- substitutional Cu on an Ga site with added H near the amorphous SiO₂/amorphous InGaZnO₄ interface, depth in a-InGaZnO₄ = 2.8 Å, relative to interface 1: HISS (remark: one site in one model; involves a charge at which the stack's own anions bond to each other; not checked against measurements) thermodynamic transition level ε(+2/0) relative to the valence band maximum of amorphous InGaZnO₄ 1.36 eV